With BEEF-vdW, we obtain for Sr₂PdGa₃ (space group P6̄m2, hexagonal) a DOS within ~0.2 eV of EF of 0.639 states/eV per atom.